Computed values

Task: estimate the DFT (PBEsol) result for Ga2Al2AsSb3 (space group P3m1) (+2% biaxial strain in the (11-20) plane).
Answer: volume 28.2 Å³ per atom